First-principles data

crystal	case	method	magnetic moment within the O's atomic spheres (at 4.3 fs) [μB]	magnetic moment within the O's atomic spheres (at 8.93 fs) [μB]	magnetic moment within the O's atomic spheres (at 13.35 fs) [μB]	magnetic moment within the O's atomic spheres (at 19.82 fs) [μB]	magnetic moment within the O's atomic spheres (at 27.53 fs) [μB]	magnetic moment within the O's atomic spheres (at 36.82 fs) [μB]
fluorinated anatase TiO2(001), with 4.7 terminal F per nm²	recoil ejection of O from the surface, 13.44 eV O recoil perpendicular to and away from the surface, site 1.90 Å below the outermost atom, 3 O–Ti surface bonds, cell area 1.28 nm², 0 K, one run	r2SCAN molecular dynamics	0.00	0.00	0.00	0.80	0.95	1.14